Computed values

SrMg$_{5}$In$_{6}$ (space group No. 65), (010) slab, 14.2 Å film by PET-OMat-S (machine-learned potential) => surface energy γ 0.55 J/m²
CaPt$_{2}$ (space group No. 194), (10$\bar{1}$0) slab, 9.3 Å film by PBEsol => surface energy γ 1.44 J/m²
MnFe$_{2}$Ni$_{3}$ (space group No. 129), (100) slab, 10.4 Å film by MEAM (force field) => surface energy γ 1.98 J/m²
LiBi3O4At2 (space group Amm2), (110) surface, 7.9 Å film by HSE06 => surface energy γ 0.40 J/m²
Sr$_{4}$SbTe$_{2}$Cl (space group No. 139), (100) slab, 13.0 Å film by r2SCAN => surface energy γ 0.34 J/m²
Ti$_{4}$CSb$_{2}$ (space group No. 139), (001) slab, 21.0 Å film by r²SCAN+SOC => surface energy γ 0.70 J/m²
Nb$_{2}$WTiO$_{8}$ (space group No. 65), (100) slab, 10.2 Å film by HSE06 (remark: doubtful: it includes the strain energy of another functional's geometry) => surface energy γ 0.96 J/m²
MgCo2B2 (space group I4/mmm), (100) surface, 5.1 Å film by PBEsol => surface energy γ 2.84 J/m²
Pd$_{6}$SnSb$_{2}$ (space group No. 189), (10$\bar{1}$0) slab, 6.4 Å film by HSE06 (remark: doubtful: it includes the strain energy of another functional's geometry) => surface energy γ 1.07 J/m²
Ni2SeTe2 (space group P-1), (001) surface, 9.9 Å film by PET-OMat-S (machine-learned potential) (remark: doubtful: the cells may differ in a second way, such as a distortion that only some of them made, so their differences needn't come from the stated change) => surface energy γ 0.04 J/m²
LaPdAuAg (space group No. 160), (11$\bar{2}$0) slab, 9.2 Å film by PET-OMat-S (machine-learned potential) => surface energy γ 0.85 J/m²
Ni$_{3}$Sb$_{2}$As$_{2}$ (space group No. 14), (010) slab, 12.7 Å film by BEEF-vdW (remark: doubtful: it includes the strain energy of another functional's geometry) => surface energy γ 0.78 J/m²
BaCaCu$_{2}$Si$_{2}$ (space group No. 164), (11$\bar{2}$0) slab, 8.2 Å film by PBEsol => surface energy γ 1.04 J/m²
MgMo$_{2}$Si$_{2}$ (space group No. 127), (100) slab, 6.6 Å film by PBEsol => surface energy γ 2.63 J/m²
zinc-blende aluminium arsenide, (110) slab, 12.1 Å film by TPSS => surface energy γ 0.74 J/m²
magnesium carbodiimide (space group No. 166), (11$\bar{2}$0) slab, 8.2 Å film by PBEsol => surface energy γ 0.74 J/m²
RbBaBr$_{3}$ (space group No. 59), (100) slab, 9.8 Å film by HSE06 => surface energy γ 0.20 J/m²
Ta$_{2}$NbMo$_{8}$ (space group No. 12), (001) slab, 6.8 Å film by r2SCAN => surface energy γ 3.46 J/m²
KTlCdSnTe4 (space group I222), (010) surface, 4.2 Å film by MACE-MPA-0 (machine-learned potential) => surface energy γ 0.13 J/m²
MoGeO$_{2}$ (space group No. 166), (11$\bar{2}$0) slab, 5.6 Å film by BLYP (remark: doubtful: it includes the strain energy of another functional's geometry) => surface energy γ 0.55 J/m²
HfAuN (space group No. 59), (010) slab, 10.1 Å film by PET-OMat-S (machine-learned potential) (remark: doubtful) => surface energy γ 1.36 J/m²
HfMnIr2 (space group Fm-3m), (110) surface, 6.7 Å film by HSE06 (remark: doubtful: it includes the strain energy of another functional's geometry) => surface energy γ 2.33 J/m²
Cs2PbBr4 (space group C2/m), (100) surface, 6.2 Å film by HISS+SOC (remark: doubtful: it includes the strain energy of another functional's geometry) => surface energy γ 0.14 J/m²
CaY$_{2}$Ru (space group No. 123), (110) slab, 7.2 Å film by rev-vdW-DF2 (remark: doubtful: it includes the strain energy of another functional's geometry) => surface energy γ 1.03 J/m²
MnIr$_{2}$Co (space group No. 119), (100) slab, 7.3 Å film by mBEEF (remark: doubtful: it includes the strain energy of another functional's geometry) => surface energy γ 2.32 J/m²
Sr$_{2}$NiGe$_{2}$ (space group No. 12), (010) slab, 6.4 Å film by r2SCAN => surface energy γ 0.94 J/m²
YPdAl (space group Pnma), (001) surface, 7.7 Å film by MS1 (remark: doubtful: it includes the strain energy of another functional's geometry) => surface energy γ 1.49 J/m²
RuAl$_{12}$ (space group No. 204), (001) slab, 3.7 Å film by r2SCAN => surface energy γ 1.21 J/m²
Sr$_{2}$Sc$_{2}$Bi$_{2}$S (space group No. 139), (100) slab, 7.3 Å film by PBEsol => surface energy γ 0.70 J/m²
K$_{2}$TlBr$_{3}$ (space group No. 71), (001) slab, 7.0 Å film by PBEsol => surface energy γ 0.24 J/m²
LaRuAsO (space group No. 129), (100) slab, 8.2 Å film by PBEsol => surface energy γ 1.51 J/m²
Y2PTe (space group R-3m), (11-20) surface, 8.1 Å film by r2SCAN => surface energy γ 1.18 J/m²